First-principles data

[r²SCAN+rVV10] Si7C5Ge2 (R3m): density of states within about 0.4 eV of the Fermi energy = 0.170 states/eV per atom
[WC] KYFeCl6 (P312, no. 149) (remark: doubtful: it includes the strain energy of another functional's geometry): ΔH_f = -1.9 eV atom⁻¹